Computed values

When H1 Hf1 Ni1 (Cmcm) (element: H) is calculated with r2SCAN, the energy above hull after full H removal is -76 meV per atom.